Simulation summary

When a Si_Al-V_N pair in wurtzite aluminum nitride (P6_3mc) (charge -3, spin 1/2, about Cs symmetry, nucleus: Al with 4 N at 1.81 to 1.93 Å, 3.24 Å from the atom with the most spin, mean of 2 alike) is calculated with PBEsol on HSE06 geometries (remark: the isotropic part lacks core polarization), the ²⁷Al isotropic hyperfine coupling constant is -4.02 MHz and the axial part b of the aluminum-27 hyperfine interaction (A∥ = A_iso + 2b) is 0.25 MHz.
When V adatom on a free-standing 1T-HfSe2 monolayer containing a single top-layer Se vacancy is calculated with r2SCAN+rVV10 (remark: this method missed its lab check; may not be converged), the saddle-point energy for permeation relative to the free atom is -1.40 eV, the formation energy of the pass-through transition state, referenced to bulk V is 3.51 eV and the transition-state energy for passing through the sheet, relative to an adatom on the pristine sheet is 1.61 eV.
We ran harmonic transition-state theory on RPBE//rev-vdW-DF2 on the reaction MoI4* → MoI3* + I* on Mo(110) precovered with 7.1 CH3 per nm² (1.12 nm² cell) (remark: the layer rearranges into a higher form than its reference, and a lower one may exist; may be too fast, as any rise to the separated fragments isn't counted) and found that its log10 of the probability of reaction per impinging gas molecule at 300 °C, provided the layer does not block it is -30.3.
When Cr_i in B-niobium pentoxide (chemical potentials referenced to the elemental phases) is calculated with r2SCAN with HSE06 band edges (remark: a lower state may be missing; not checked against measurements), the defect formation energy at mid-gap is -4.93 eV and the favored charge state for the Fermi level at the gap center is 3 e.
When an O atom (of a hydroxyl; neighbours Ga at 1.85 Å (which has 4 O), Ga at 1.87 Å (4 O); H at 1.053 Å; 1.05 Å from the defect) at interstitial H (charge +1; as a hydroxyl; nearest metals Ga at 2.2 Å, Ga at 2.4 Å, Ga at 2.6 Å, Ga at 3.1 Å and Zn at 3.3 Å) in amorphous Ga-Zn oxide (Ga:Zn = 2:1) (1 eV broadening, energy scale calibrated to ZnO's measured peak) is calculated with r2SCAN with a full core hole (remark: not checked against measurements; a learned potential made the glass), the cross section at the 1st of 2 maxima in the O K-edge NEXAFS spectrum is 0.94 Mb and the O K-edge XAS peak cross-section (peak 2 of 2) is 1.59 Mb.
We ran RPBE at r2SCAN's lattice on C on O's site next to La on Zr's site in monoclinic ZrO2 (P21/c) (charge +3, at a 3-fold site of O, C1 symmetry, local vibrational mode: the highest of 3) (remark: its lab check passed, but had no case like this; the structure may be metastable in r2SCAN) and found that its harmonic wavenumber ν̃ is 1255 cm-1.
We ran a collision-limit estimate on PBE0-D3(BJ) on the gas-phase reaction [Ag(iPr-amd)]2 → 2 Ag(iPr-amd) (iPr-amd: N,N'-diisopropylacetamidinato) (remark: not checked against measurements) and found that its log10 of an upper bound on the high-pressure rate constant in s⁻¹ at 200 °C is -12.5, its log10 of an upper bound on the high-pressure rate constant in s⁻¹ at 300 °C is -6.6 and its log10 of an upper bound on the high-pressure rate constant in s⁻¹ at 400 °C is -2.5.
We ran rev-vdW-DF2//r2SCAN+rVV10 on WF6 adsorbed on β-Si3N4(0001) with 6.0 Si-H and 6.0 NH per nm² (coverage 0.67 per nm², intact) (remark: not checked against measurements; the gap nearly closes, so it's sensitive to the cell and method) and found that its adsorption energy (negative if bound) is -0.27 eV.
When Al2O3/In0.5Ga0.5As(110) with Ga_As near the interface (5.1 Å into the In0.5Ga0.5As from interface 1, the upper (110) face of In0.5Ga0.5As against Al2O3, site bonded to 2 Ga + 2 In) is calculated with hybrid DFT (HSE06) (remark: one site in one model; shallow levels aren't counted), the q(E_F = E_VBM), In0.5Ga0.5As is 0.00 e and the stable charge state at the CBM of In0.5Ga0.5As is -1 e.
When the band of the C-H stretch of CH bonded to two C and Pt (2 modes per cell) at the reacting site after the step Pt(MeCp)Me3 → Pt(MeCp)Me2* + Me* on bare Ir(111) surface (supercell cross-section 1.0 nm²) is calculated with r2SCAN+rVV10 (remark: other bonds also changed, which the equation doesn't show; the product may have lower forms), the d_avg of the bonds involved in the stretching mode is 1.083 Å and the Cartesian interatomic force constant along the bond is 33.2 eV/Å².
We ran binary-encounter-Bethe (BEB) theory on G0W0 levels//ωB97X-D3(BJ) on gaseous WEtF5 (name: ethylpentafluorotungsten) (remark: not checked against measurements) and found that its k_iz (Maxwellian, T_e = 2 eV) is 9e-17 m³/s, its k_iz (Maxwellian, T_e = 3 eV) is 1.1e-15 m³/s, its k_iz (Maxwellian, T_e = 5 eV) is 1.1e-14 m³/s and its k_iz (Maxwellian, T_e = 10 eV) is 7.6e-14 m³/s.
When H2O* on Rh(100) is calculated with detailed balance with unit sticking on r2SCAN+rVV10//rev-vdW-DF2 (remark: the same calculation in rev-vdW-DF2 missed its lab check on binding energies), the log₁₀ of the desorption rate coefficient in s⁻¹ at 200 °C is 8.3, the log₁₀ of the desorption rate coefficient in s⁻¹ at 300 °C is 9.3 and the log₁₀ of the desorption rate coefficient in s⁻¹ at 400 °C is 10.0.
We ran DFT (r2SCAN) on a Zn atom (neighbours O at 1.94, 1.97 and 1.97 Å; H at 1.69 Å; nearest metal Zn at 2.90 Å; 1.69 Å from the defect) at two interstitial H from a split H2 (charge 0; as one H on metal and a hydroxyl; the metals nearest to either H are Zn at 1.7 Å, Zn at 1.7 Å, Zn at 2.3 Å, Zn at 2.4 Å and Zn at 2.6 Å) in amorphous In-Zn oxide (In:Zn = 1:5) (remark: not checked against measurements; a learned potential made the glass; with the core hole its sign may differ) and found that its initial-state Zn 1s core-level binding energy shift relative to the Zn average in the defect-free film is 0.36 eV and its ΔE_B(Zn 1s, initial state) with respect to the same site in the defect-free cell is 0.23 eV.
When V_Si + 3 H near the Si3N4/Si(001) interface (located in Si, interface 1 at a distance of 3.8 Å) is calculated with hybrid DFT (HSE06) (remark: one site in one model; the defect moves or rebonds away from this site; includes a wider rearrangement of the stack; its rebonding leaves an atom further out short of a bond; not checked against measurements), the passivation energy gain relative to 3 free H atoms (positive = bound), for charge -1 both with and without the added atoms is 8.55 eV.
We ran hybrid DFT (HSE06) on a F_O-V_O pair in quartz (silica) (P3_221) (spin magnetic moments of 0 and 1 μB in charge states +3 and +2, respectively, metastable in charge state +2) (remark: one charge is never the lowest (negative U); the pair isn't bound at some charges; an unsure charge correction; one vibration describes it poorly; such values missed their lab check) and found that its Huang–Rhys S of the final charge state +3 after a vertical transition at the geometry of charge state +2 is 62, its effective phonon frequency ħΩ for charge state +3 in the +3/+2 configuration coordinate diagram is 33 meV, its effective phonon frequency ħΩ for charge state +2 in the +3/+2 configuration coordinate diagram is 20 meV and its emission bandwidth at 0 K for hole capture by a center of charge +2 is 0.51 eV.
We ran DFT (LDA) on sphalerite-type GaN with Cr occupying 8.33% of the cation sublattice (fully relaxed, single Ga44Cr4N48 SQS) (remark: the same calculation in HSE06 missed its lab check) and found that its calculated band-gap energy (counting any defect levels) is 0.00 eV.
We ran DFT (r2SCAN) on Se-substituted GaAlAs2 (P-4m2, 3.12% of As atoms replaced, dopant density 6.8×10²⁰ cm⁻³) (chemically ordered alloy, periodic neutral impurities, r2SCAN lattice of the undoped host, spin-orbit coupling neglected) (remark: not checked against measurements) and found that its shift of the valence band maximum on doping, referenced to the host atomic cores is -0.069 eV, its fraction of spectral weight preserved at the valence band edge is 98 %, its selenium character of the valence band edge is 1.5 %, its doping-induced conduction band edge shift (aligned at the host cores) is -0.070 eV, its CBM spectral weight is 97 % and its fraction of the conduction band edge state on selenium is 2.1 %.
We ran one-shot HSE06 on r2SCAN+rVV10 orbitals and geometries on a free-standing (010)-cut slab of Pbca TiO2 (brookite) containing 6 layers of metal atoms (5 adsorbed H2O per face per 47 Å² surface unit cell, indices based on a 9.2 × 5.4 × 5.1 Å unit cell) (remark: this method missed its lab check; some molecules are loosely bound and turn easily; sensitive to the arrangement of H; the k-mesh can miss a band edge) and found that its ionization energy from the bulk VBM averaged over both surfaces is 7.79 eV.
When polar orthorhombic Hf0.5Zr0.5O2 with Ce substituting for 6.25% of the cations ((001) film, +3% biaxial strain, Hf15Zr15Ce2O64 SQS cell, homogeneous polarization switching via Pbcm with O crossing the cation planes) is calculated with DFT (PBEsol) (remark: not checked against measurements), the ΔE_sw (switching barrier) is 158.6 meV per formula unit, the energy of the polarization-reversed state with respect to the starting state, for a fixed dopant arrangement is 0.1 meV per formula unit and the P_s = ΔP/2 along the c axis is 74.2 μC cm⁻².
When a C atom (bonded to 3 H and O) of intact adsorbed MeOH on amorphous HfO2 bearing 6.7 fluorine atoms per square nanometer (at a coverage of 0.84/nm²) is calculated with PBEsol ΔSCF on r2SCAN+rVV10 geometries (remark: not checked against measurements; one small patch, and a learned potential made the glass; the surface is metastable, as it has a lower form; a bond of the surface opens), the C 1s ΔBE vs. C bonded to 3 H and O in MeOH gas is 0.09 eV.
When gaseous PH(CF3) (name: hydrido(trifluoromethyl)phosphorus) is calculated with binary-encounter-Bethe (BEB) theory on G0W0 levels//ωB97X-D3(BJ) (remark: not checked against measurements), the k_iz (Maxwellian, T_e = 2 eV) is 1e-16 m³/s, the k_iz (Maxwellian, T_e = 3 eV) is 9.8e-16 m³/s, the k_iz (Maxwellian, T_e = 5 eV) is 7.5e-15 m³/s and the k_iz (Maxwellian, T_e = 10 eV) is 4.6e-14 m³/s.
We ran PBEsol on r2SCAN geometries on Cr diffusion by exchange with a vacancy in nickel disilicide (Fm-3m) (Ni-site species + V_Ni pair, chemical-potential range cut off by elemental precipitation or spontaneous vacancies, stability against other compounds not imposed) (remark: the same calculation in r2SCAN missed its lab check; diffusion in real samples may be far faster) and found that its activation energy of diffusion with equilibrium vacancies, Ni-rich is 6.14 eV and its activation energy of diffusion with equilibrium vacancies, Si-rich is 4.78 eV.
When ruthenium cluster (n = 3) on a bare GaAs(110) substrate (energetically lowest form found, including reactive binding to the surface) is calculated with r2SCAN+rVV10 (remark: this method missed its lab check; an atom lies within the surface; it reacts with the surface, and a lower structure may well be missing), the cluster binding energy per atom vs. separated adatoms on the surface (positive = bound) is 0.99 eV.
When Nb_Ga in luzonite Ga0.75Al0.25As (P-43m) (chemically ordered alloy) is calculated with DD-RSH-CAM, the emission FWHM at room temperature for electron capture in charge state +1 is 0.21 eV.
We ran TASK on a near-interface V_O–F complex for SiO2 on Si0.75Ge0.25(001) pseudomorphically strained to Si (Si0.75Ge0.25 side of interface 1, d = 0.3 Å) (remark: one site in one model; the same calculation in HSE06 missed its lab check) and found that its +1/-1 trap level above the Si0.75Ge0.25 valence band edge is 0.35 eV.
When Rh_Ca in fluorite calcium fluoride is calculated with r2SCAN with HSE06 band edges, the zero-phonon line for hole capture in charge state -1 is 6.37 eV, the relaxation energy for hole capture in charge state -1 is 1.77 eV, the mean phonon energy of the q → q + 1 hole-capture transition with q = -1 is 39 meV, the Huang–Rhys factor (lower bound) for hole capture in the -1 charge state is 45.3, the classical energy barrier for hole capture by multiphonon emission at charge -1 is 3.00 eV and the emission bandwidth at room temperature for hole capture by a center of charge -1 is 0.77 eV.
We ran DFT (r2SCAN) on Re_Mg in rock-salt magnesium oxide (N↑ − N↓ equivalent to 2 μB at q = +3 and 3 μB at q = +2) (remark: such values missed their lab check) and found that its emission FWHM at 0 K for electron capture in charge state +3 is 0.73 eV.
When SrO in the rock-salt structure with Be occupying 2 of the 16 Sr sites in the cell (one quasirandom arrangement, vanishing stress tensor, sp. gr. P-1) is calculated with r2SCAN+rVV10 (remark: not checked against measurements), the effective coordination number (ECN) of strontium is 5.6, the largest deviation of Sr from its ideal lattice site is 0.33 Å and the largest deviation of O from its ideal lattice site is 0.64 Å.
We ran hybrid DFT (HSE06) on an O_N-V_B pair in zinc-blende boron nitride (charge -1, spin 1/2, about Cs symmetry, nucleus: B with 4 N at 1.52 to 1.59 Å, 1.52 Å from the atom with the most spin, mean of 2 alike) (remark: in a test radical the isotropic part was over 25% off the all-electron value) and found that its smallest-magnitude ¹¹B A-tensor principal component is -11.9 MHz, its principal ¹¹B hyperfine coupling constant with the second-largest absolute value is -20.4 MHz, its principal ¹¹B hyperfine coupling constant with the largest absolute value is -21.1 MHz and its core spin-polarisation contribution to the ¹¹B Fermi contact term is 1.82 MHz.
When P_Si in zirconium silicate (I4_1/amd) (charge -1, Cs symmetry, atom: the defect's P, with 3 O and 1 Si as neighbours) is calculated with RPBE at r2SCAN's lattice, the highest local vibrational mode (LVM) frequency with only this atom allowed to move is 705 cm-1.
We ran harmonic transition-state theory on r2SCAN+rVV10//rev-vdW-DF2 on the cleavage of CH3C(CH2)CH2* into CH3C(CH)CH2* and H* on the Al/Cu-terminated (101) surface of θ-phase CuAl2 (remark: the same calculation in rev-vdW-DF2 missed its lab check on barriers) and found that its log10(k_rev/s⁻¹) at 300 °C, per site at unit coverages is 5.0.
We ran r2SCAN+rVV10 on a shorted capacitor of monoclinic (P21/c) ZrO2 (001) between O-ended IrO2(100) electrodes (8 cation planes thick, clamped to the polar phase's lattice, twofold axis a along the polar phase's long axis, rutile IrO2 strained to fit the film, single domain) (remark: not checked against measurements; an electrode reconstructed) and found that its out-of-plane polarization change ΔP_z from cubic fluorite to the film-center structure at zero field is 0.0 μC cm⁻², its electric displacement D at the film center is 0.0 μC cm⁻² and its strain normal to the interface at the film's mid-thickness, taking bulk with the same in-plane lattice as zero is 0.6 %.